DFT results

r2SCAN-D4/SMD//B3LYP-D4 run on hydrolysis of MoO₂(OH)–OMoO₂OH (a cluster mimicking MoO₃) at the Mo–O bond promoted by NH₃(aq), 3 further explicit waters, etchant at 1 mol/L, hydrolysis (remark: this method missed its lab check; the change with temperature is unreliable; the metal has fewer neighbors than in many solids, so may react far more easily than its film; the metal may hold too few waters; ωB97M-V's barriers on metals are below measured ones; forms with a further bridge, which can be much lower, were left out) finished: log10(k_Eyring/s⁻¹) per bond at 80 °C with 1 mol/L etchant = 8.0
PBE0-D3(BJ)/SMD//B3LYP-D4 run on aqueous-phase H₂O₂/HCl oxidation of the Si–Si bond in a SiH₂(SiH₃)-SiH₃ cluster representing silicon, 3 further explicit waters, etchant at 1 mol/L, its parts already together, one-step oxidation (remark: this method missed its lab check; the change with temperature is unreliable) finished: log10(k_Eyring/s⁻¹) per bond at 80 °C with 1 mol/L pre-associated etchant = -7.2
DLPNO-CCSD(T)/CBS//B3LYP-D4 plus ωB97M-V/SMD solvation run on aqueous cleavage of the Si-Si bond of SiH2(OH)-SiH2CH3 (a cluster model of carbon-doped silicon) by F⁻, 3 further explicit waters, etchant at 1 mol/L, associative path (remark: this method missed its lab check; the change with temperature is unreliable) finished: log10(k_Eyring/s⁻¹) per bond at 80 °C with 1 mol/L etchant = -2.0
LC-ωPBE-D3(BJ)/SMD//B3LYP-D4 run on aqueous oxidation of the Si-P bond of SiH2(OH)-PH2 (a cluster model of phosphorus-doped silicon) by HO2⁻, 3 further explicit waters, etchant at 1 mol/L, multistep oxidation (remark: this method missed its lab check; the change with temperature is unreliable) finished: log10(k_Eyring/s⁻¹) per bond at 80 °C with 1 mol/L etchant = 1.7
ωB97M-V/C-PCM//B3LYP-D4 run on the aqueous cleavage of the Si-Si bond of Si(OH)3-SiH3 (a cluster model of silicon) by water, 4 further explicit waters, in pure water, associative path (remark: this method missed its lab check; the change with temperature is unreliable) finished: log10 of the pseudo-first-order Eyring rate constant per bond in s⁻¹ at 80 °C in pure water = -3.1, log10 of the pseudo-first-order Eyring rate constant per bond in s⁻¹ at 160 °C in pure water = -1.9
ωB97M-V/C-PCM//B3LYP-D4 run on Ge-Ge bond oxidation by HO₂⁻ in water (Ge cluster model Ge(OH)₃-GeH₃), 3 further explicit waters, etchant at 1 mol/L, multistep oxidation (remark: this method missed its lab check; the change with temperature is unreliable; probably too high, as this functional overestimates saddles with a long O-O bond; ωB97M-V's barriers for Ge and SiGe are far above those from measured etch rates) finished: log10(k_Eyring/s⁻¹) per bond at 80 °C with 1 mol/L etchant = 2.6
r2SCAN-D4/SMD//B3LYP-D4 run on aqueous cleavage of the Si-F bond of Si(OSiH3)(OH)2-F (a cluster model of fluorinated SiO2) by OH⁻, 3 further explicit waters, etchant at 1 mol/L, associative path (remark: this method missed its lab check; the change with temperature is unreliable) finished: log10(k_Eyring/s⁻¹) per bond at 80 °C with 1 mol/L etchant = 5.6
ωB97M-V/C-PCM//B3LYP-D4 run on Si-Ge bond breaking by HF(aq) in SiGe modeled as a SiH(GeH₃)(SiH₃)-GeH₃ cluster, 3 further explicit waters, etchant at 1 mol/L, associative path (remark: this method missed its lab check; the change with temperature is unreliable; ωB97M-V's barriers for Ge and SiGe are far above those from measured etch rates) finished: log10(k_Eyring/s⁻¹) per bond at 80 °C with 1 mol/L etchant = -6.1
LC-ωPBE-D3(BJ)/SMD//B3LYP-D4 run on the aqueous cleavage of the Si-O bond of SiH(OH)2-OSiH3 (a cluster model of hydrogen silsesquioxane) by HF, 3 further explicit waters, etchant at 1 mol/L, associative path (remark: this method missed its lab check; the change with temperature is unreliable) finished: log10(k_Eyring/s⁻¹) per bond at 80 °C with 1 mol/L etchant = 2.8
DLPNO-CCSD(T)/CBS//B3LYP-D4 plus ωB97M-V/SMD solvation run on reaction of the F⁻ anion with SiH₂F–GeH₃ (model compound for SiGe) that cleaves the Si–Ge linkage in water, 3 further explicit waters, etchant at 1 mol/L, associative path (remark: this method missed its lab check; the change with temperature is unreliable; ωB97M-V's barriers for Ge and SiGe are far above those from measured etch rates) finished: log10(k_Eyring/s⁻¹) per bond at 80 °C with 1 mol/L etchant = 3.4
LC-ωPBE-D3(BJ)/SMD//B3LYP-D4 run on aqueous In-N scission with OH⁻ as the etching species (In(OH)F(H₂O)-NHIn(OH)₂(H₂O) cluster for InN), 3 further explicit waters, etchant at 1 mol/L, hydrolysis (remark: this method missed its lab check; the change with temperature is unreliable; the metal has fewer neighbors than in many solids, so may react far more easily than its film; the metal may hold too few waters; ωB97M-V's barriers on metals are below measured ones; forms with a further bridge, which can be much lower, were left out) finished: log10(k_Eyring/s⁻¹) per bond at 80 °C with 1 mol/L etchant = 3.5
r2SCAN-D4/SMD//B3LYP-D4 run on rupture of the silicon–oxygen bond of the low-k organosilicate model compound Si(OSiH₃)₂(CH₃)-OSiH₃ by NH₃ in an aqueous medium, 3 further explicit waters, etchant at 1 mol/L, associative path (remark: this method missed its lab check; the change with temperature is unreliable) finished: log10(k_Eyring/s⁻¹) per bond at 80 °C with 1 mol/L etchant = -8.1
r2SCAN-D4/SMD//B3LYP-D4 run on aqueous reaction of water with the SiBN model cluster Si(NH₂)₃-NHBH₂ that breaks the Si–N bond, 3 further explicit waters, in pure water, associative path (remark: this method missed its lab check; the change with temperature is unreliable; probably overstates the barrier, as another protonated group would leave first; ωB97M-V's Si-N barriers are far below those from measured etch rates) finished: log10 of the pseudo-first-order Eyring rate constant per bond in s⁻¹ at 80 °C in pure water = -1.8, log10 of the pseudo-first-order Eyring rate constant per bond in s⁻¹ at 160 °C in pure water = 0.6
ωB97M-V/C-PCM//B3LYP-D4 run on Si–N bond-breaking step in wet etching of silicon nitride by aqueous HF in the presence of H₃O⁺ (SiF-NH at one corner of a Si₄(NH)₆ cage cluster, H at the others), 3 further explicit waters, etchant at 1 mol/L, its parts already together, associative path (remark: this method missed its lab check; the change with temperature is unreliable; ωB97M-V's Si-N barriers are far below those from measured etch rates) finished: log10(k_Eyring/s⁻¹) per bond at 80 °C with 1 mol/L pre-associated etchant = 10.6
ωB97M-V/C-PCM//B3LYP-D4 run on aqueous cleavage of the Ge-Ge bond of Ge(GeH3)(OH)2-GeH3 (a cluster model of germanium) by HF with H3O⁺, 3 further explicit waters, etchant at 1 mol/L, its parts already together, associative path (remark: this method missed its lab check; the change with temperature is unreliable; ωB97M-V's barriers for Ge and SiGe are far above those from measured etch rates) finished: log10(k_Eyring/s⁻¹) per bond at 80 °C with 1 mol/L pre-associated etchant = -12.8
r2SCAN-D4/SMD//B3LYP-D4 run on breaking of the silicon-silicon bond in Si(OH)F₂-SiH₃ (a molecular model of silicon) by the HF₂⁻ ion in water, 3 further explicit waters, etchant at 1 mol/L, associative path (remark: this method missed its lab check; the change with temperature is unreliable) finished: log10(k_Eyring/s⁻¹) per bond at 80 °C with 1 mol/L etchant = 4.4
ωB97M-V/C-PCM//B3LYP-D4 run on aqueous cleavage of the Si-H bond of SiH(SiH3)2-H (a cluster model of silicon) by two HF, 3 further explicit waters, etchant at 1 mol/L, its parts already together, associative path (remark: this method missed its lab check; the change with temperature is unreliable) finished: log10(k_Eyring/s⁻¹) per bond at 80 °C with 1 mol/L pre-associated etchant = -4.4
LC-ωPBE-D3(BJ)/SMD//B3LYP-D4 run on the aqueous cleavage of the Si-O bond of Si(OH)3-OZr(OH)3 (a cluster model of a silicate of Zr) by HF with H3O⁺, 3 further explicit waters, etchant at 1 mol/L, its parts already together, associative path (remark: this method missed its lab check; the change with temperature is unreliable; the metal has fewer neighbors than in many solids, so may react far more easily than its film; the metal may hold too few waters; forms with a further bridge, which can be much lower, were left out) finished: log10(k_Eyring/s⁻¹) per bond at 80 °C with 1 mol/L pre-associated etchant = 5.6
r2SCAN-D4/SMD//B3LYP-D4 run on HF-induced scission of the Si–O linkage of Si(OH)₃-OH in the aqueous phase, 1 further explicit water, etchant at 1 mol/L, associative path (remark: this method missed its lab check; the change with temperature is unreliable) finished: log10(k_Eyring/s⁻¹) per bond at 80 °C with 1 mol/L etchant = 1.1
ωB97M-V/C-PCM//B3LYP-D4 run on the aqueous cleavage of the B-N bond of B(OH)2-NHB(NH2)2 (a cluster model of boron nitride) by water, 3 further explicit waters, in pure water, associative path (remark: this method missed its lab check; the change with temperature is unreliable) finished: log10 of the pseudo-first-order Eyring rate constant per bond in s⁻¹ at 80 °C in pure water = -2.9, log10 of the pseudo-first-order Eyring rate constant per bond in s⁻¹ at 160 °C in pure water = -1.8
ωB97M-V/C-PCM//B3LYP-D4 run on hydrolytic cleavage of the silicon–carbon bond of the low-k organosilicate model compound SiF₃-CH₃ by H₃O⁺ in aqueous acid, 3 further explicit waters, etchant at 1 mol/L, associative path (remark: this method missed its lab check; the change with temperature is unreliable; probably too high, as the hydronium must stay beside the bond) finished: log10(k_Eyring/s⁻¹) per bond at 80 °C with 1 mol/L etchant = -18.2, log10(k_Eyring/s⁻¹) per bond at 160 °C with 1 mol/L etchant = -14.5
r2SCAN-D4/SMD//B3LYP-D4 run on aqueous Si-Si bond oxidation reaction Si(SiH₃)₂(OH)-SiH₃ + Br₂ (cluster model of silicon), 3 further explicit waters, etchant at 1 mol/L, one-step oxidation (remark: this method missed its lab check; the change with temperature is unreliable) finished: log10(k_Eyring/s⁻¹) per bond at 80 °C with 1 mol/L etchant = 5.1
LC-ωPBE-D3(BJ)/SMD//B3LYP-D4 run on Si–O bond cleavage in Si(NHSiH₃)₂(OH)-OSiH₃ (silicon oxynitride cluster model) by H2O in aqueous solution, 3 further explicit waters, in pure water, associative path (remark: this method missed its lab check; the change with temperature is unreliable) finished: log10 of the pseudo-first-order Eyring rate constant per bond in s⁻¹ at 80 °C in pure water = -1.4, log10 of the pseudo-first-order Eyring rate constant per bond in s⁻¹ at 160 °C in pure water = -0.8
r2SCAN-D4/SMD//B3LYP-D4 run on aqueous cleavage of the Ge-N bond of Ge(OH)3-NHGeH3 (a cluster model of germanium oxynitride) by H3PO4, 3 further explicit waters, etchant at 1 mol/L, associative path (remark: this method missed its lab check; the change with temperature is unreliable) finished: log10(k_Eyring/s⁻¹) per bond at 80 °C with 1 mol/L etchant = 6.3, log10(k_Eyring/s⁻¹) per bond at 160 °C with 1 mol/L etchant = 7.6